First-principles data

Calculations on Ta6FeGa2 (P-62m) with LAK yield a density of states within about 0.4 eV of the Fermi level of 0.525 states/eV per atom.
With PET-OMAD-S+D3(BJ) (machine-learned potential), we obtain for ZrPtSSe3 (Pm) a bulk modulus of 54 GPa.
Calculations on the (001) surface of BaIr2 (P4332) (5.0 Å film) with r2SCAN meta-GGA yield a mean distance to the nearest neighbour of 2.640 Å, a distance between the film's outermost nuclei of 4.026 Å and a shortest distance between two atoms of 2.322 Å.
With vdW-DF-cx, we obtain for the Ca-Rh-Pt-Ga compound CaRhPtGa2 (P4/nmm) (remark: doubtful) a density of states within about 0.2 eV of the Fermi level of 0.359 states/eV per atom.